DFT results

monoclinic HfO2 in P21/c, Si on Hf's site next to Y on Hf's site, charge -1
functional: r2SCAN
remark: such values missed their lab check
O 1s binding energy shift relative to defect-free bulk in the initial-state approximation (single atom 2.9 Å from the defect centre): -0.91 eV
O 1s binding energy shift relative to defect-free bulk in the initial-state approximation (single atom 3.1 Å from the defect centre): -0.68 eV
O 1s binding energy shift relative to defect-free bulk in the initial-state approximation (single atom 3.3 Å from the defect centre): -0.43 eV
O 1s binding energy shift relative to defect-free bulk in the initial-state approximation (single atom 3.5 Å from the defect centre): 0.42 eV
O 1s binding energy shift relative to defect-free bulk in the initial-state approximation (single atom 3.8 Å from the defect centre): -0.36 eV
O 1s binding energy shift relative to defect-free bulk in the initial-state approximation (single atom 4.1 Å from the defect centre): -0.81 eV

β-Ga2O3 in C2/m, Hf on Ga's site next to Zn on Ga's site, charge 0, on the Ga site with 6 O at 1.94 to 2.07 Å
functional: r2SCAN
remark: such values missed their lab check
O 1s binding energy shift relative to defect-free bulk in the initial-state approximation (single atom 3.3 Å from the defect centre): -0.48 eV
initial-state O 1s core-level binding-energy shift relative to the perfect crystal (single atom 3.4 Å from the defect center, lower value of the 2 inequivalent sites at that distance): -0.37 eV
initial-state O 1s core-level shift (CLS, binding-energy scale) from pristine bulk for one atom in the shell 3.4 Å from the defect center, higher in value of the shell's 2 site classes: 0.24 eV
O 1s binding energy shift relative to defect-free bulk in the initial-state approximation (single atom 3.5 Å from the defect centre): 0.06 eV

quartz-type GeO2, H(i)-H(i) complex, charge 0
functional: r2SCAN
remark: such values missed their lab check
average change in oxygen 1s binding energy from its perfect-crystal value for 2 atoms 2.3 Å from the defect center (initial-state approximation): -0.15 eV
average change in oxygen 1s binding energy from its perfect-crystal value for 2 atoms 2.4 Å from the defect center (initial-state approximation): -0.07 eV
average change in germanium 2p binding energy from its perfect-crystal value for 2 atoms 2.6 Å from the defect center (initial-state approximation): 0.04 eV
average change in oxygen 1s binding energy from its perfect-crystal value for 2 atoms 2.7 Å from the defect center (initial-state approximation): 0.01 eV
average change in germanium 2p binding energy from its perfect-crystal value for 2 atoms 2.9 Å from the defect center (initial-state approximation): 0.02 eV
average change in oxygen 1s binding energy from its perfect-crystal value for 2 atoms 2.9 Å from the defect center (initial-state approximation): -0.01 eV

α-SnO in P4/nmm, K on Sn's site next to a vacancy of O, charge +1
functional: r2SCAN
remark: such values missed their lab check
O 1s binding energy shift relative to defect-free bulk in the initial-state approximation (single atom 4.8 Å from the defect centre): 0.42 eV
O 1s binding energy shift relative to defect-free bulk in the initial-state approximation (single atom 5.9 Å from the defect centre): 0.27 eV